compound	system	method	shortest adsorbate–surface S–Si distance [angstrom]	maximum adsorption-induced S–H bond length change [angstrom]
BuSH adsorbed on bare Si(100), with buckled dimers (p(2×2))	molecularly adsorbed at 0.85 per nm²	r2SCAN+rVV10	2.32	0.018